Computed values

EuY3In4 (I4/mmm) was studied in r2SCAN, where its formation energy per atom equals -0.60 eV per atom.

Within PBE, CsRbSe (F-43m) is found to have a formation energy per atom of -1.06 eV per atom.

cubic SrHfO3 (Pm-3m) was studied in r2SCAN, where its formation energy per atom equals -3.66 eV per atom. Experiment gives SrHfO3 (monoclinic) a formation enthalpy of -1827 kJ/mol.

Mg2Zn3S5 (C2) was studied in r2SCAN, where its formation energy per atom equals -1.24 eV per atom.